Crystal & Case & Method & Remark & Result \\
\hline
wurtzite GaN with Ca on 16.7% of the cation sites and Zr on 16.7% of the cation sites & (0001) film at -2% biaxial strain, one quasi-random Ga32Ca8Zr8N48 cell & r2SCAN+rVV10 & the same calculation in HSE06 missed its lab check & calculated bandgap (counting any defect levels) 1.78 eV \\
Q³ α-cristobalite SiO$_{2}$(101) surface (4.9 SiOH nm⁻²) & band of the C-C stretch of CH2 bonded to two C (mixed with the rock of CH2 bonded to two C; the 2nd highest in wavenumber of 4 such; one mode per cell) at the reacting site after the step O-H* + Ir(EtCp)(cod) → O-Ir(cod)* + EtCpH (cod = 1,5-cyclooctadiene), simulation cell of 1.6 nm² & PBEsol & another conformer than in r2SCAN+rVV10; the product may have lower forms & ⟨d⟩ of the stretching bonds 1.526 Å \\